PBEsol predicts that CsH2I (Pmmn) (remark: without LO-TO splitting) has a top optical phonon of 4045 cm⁻¹.

B1WC gives a K substitutional on Sr (KSr) in brownmillerite-type Sr2In2O5 (12.5% K doping) a calculated gap between filled and empty levels of 0.000 eV.

r²SCAN gives the (11-20) surface of Bi2Sb2Te3 (R-3m) (4.4 Å film) a calculated band gap of 0.00 eV.

HSE06 gives RbLiCdTe2 (I-4m2, #119) a shear modulus (Hill average) of 9.19 GPa, a Young's modulus (Hill average) of 23.68 GPa, an elastic constant C11 of 45.20 GPa, an elastic constant C12 of 5.58 GPa, an elastic constant C13 of 9.20 GPa and an elastic constant C33 of 30.55 GPa.

HSE06 gives a (11-20)-oriented YRhAl4Ge2 surface (R-3m, #166) (6.1 Å thick film) (remark: doubtful: it includes the strain energy of another functional's geometry) a surface energy of 1.36 J/m².

LDA predicts that a (11-20)-oriented WCo surface (R-3m, #166) (8.0 Å thick film) has a calculated band gap of 0.00 eV.

HSE06 gives TaZn3 (P63/mmc) a density of states within about 0.4 eV of the Fermi level of 0.255 states/eV per atom.

PBEsol gives a thin (110)-oriented layer of Zr8Sn (film thickness ~14 Å, {100}-oriented with respect to the parent cubic axes, Ti in place of the outermost Zr) a work function of 3.95 eV.